Simulation summary

Compound & Symmetry & Case & Theory & Result \\
\hline
Ni$_6$SrBa & R$\bar{3}$m & superlattice, 1/1 stacking & r2SCAN & theoretical band gap E$_g$ 0.0 eV \\
InPdNiCoSb & Pmm2 & superlattice, 1/1 stacking & r2SCAN & net spin moment 0.2 μB per atom \\